Simulation summary

Calculations on a (110)-oriented surface of Al2GeS [I-42d] (t_film = 7.9 Å) with GW (G0W0 from r²SCAN) yield a calculated minimum direct band gap of 1.970 eV. With HSE06 hybrid DFT, we obtain for tin zirconium selenide (Sn2Zr3Se8) [C2/m] a calculated minimum direct band gap of 1.466 eV.